CdZn2Te3 in Imm2 by HISS → average electron effective mass 0.12 m0
CoAsO₄ in C2/m, monoclinic, nanosheet, 1 ML by r2SCAN+D3(BJ) → average electron effective mass 0.90 m0
PdP₂S₆ in C2, monoclinic by rev-vdW-DF2 → average electron effective mass 0.66 m0
YCuOSe in P4/nmm by r2SCAN+D3(BJ)-ATM → average electron effective mass 0.28 m0
K₄ZnSb₂ in R-3m, rhombohedral by r²SCAN → average electron effective mass 0.25 m0
In₂SSe₂ in C2/m, monoclinic by r2SCAN+D3(BJ) → average electron effective mass 0.16 m0
Sb₂Te₂SeS in P-1, triclinic by r²SCAN (remark: doubtful: this method may have relaxed the cell to another structure than the given one) → average electron effective mass 0.31 m0
Cs₂PbSn₂Te₄ in C2/m, monoclinic by r²SCAN → average electron effective mass 0.34 m0
LiAgAl₂S₄ in I-4, tetragonal by optB88-vdW → average electron effective mass 0.27 m0
TaPtAl in F-43m, cubic by r2SCAN+SOC → average electron effective mass 0.19 m0
AgAu₃Al₄O₈ in Imm2, orthorhombic by GGA-PBEsol → average electron effective mass 0.60 m0
BiSb₅Se₉ in P31m, trigonal by r2SCAN+D3(BJ) → average electron effective mass 0.15 m0
Y₄ScAlO₉ in P2₁/c, monoclinic by AM05 → average electron effective mass 0.59 m0
AlPS₄ in C2/m, monoclinic, nanosheet, N = 2 layers by r2SCAN+D3(BJ) → average electron effective mass 0.50 m0
YSc2InN4 in Imma by mBEEF → average electron effective mass 0.35 m0
AlOCl in Pca21 by r2SCAN+D3(BJ) → average electron effective mass 0.49 m0
La₄P₄SeS₃ in Pmn2₁, orthorhombic by GGA-PBEsol → average electron effective mass 0.33 m0
Pb₄Ge₂TeSe₅ in C2/m, monoclinic by r²SCAN → average electron effective mass 0.14 m0
Ag₃AuC₄N₄S₄ in P1, triclinic by r²SCAN → average electron effective mass 0.61 m0
Hf₃S₂Se₂Te₂ in C2, monoclinic, nanosheet, N = 2 layers by mBEEF → average electron effective mass 0.38 m0
In₃SeF₇ in P3m1, trigonal by HISS → average electron effective mass 0.56 m0
SrZnO2 in Pna21 by r²SCAN → average electron effective mass 0.36 m0
GaAl₃Sb₂As₂ in Amm2, orthorhombic by r²SCAN (remark: doubtful) → average electron effective mass 0.17 m0
Zn₃Si₂GeP₆ in C2, monoclinic by r²SCAN → average electron effective mass 0.22 m0